Lu5YCr2O12 in P1
functional: DFT-PBEsol
formation enthalpy: -3.21 eV per atom

KTlMnCl6 in R3
functional: r2SCAN+U
magnetic moment: 0.00 μ_B/atom

KFe2P4 in I4/mmm
functional: DFT (r2SCAN)
D_calc: 3.84 g/cm³
cohesive energy: 3.72 eV per atom
DOS at the Fermi level: 0.325 per eV per atom

Heusler Ni2NbAl
functional: DFT-PBE
volume per atom: 13.5 Å^3/atom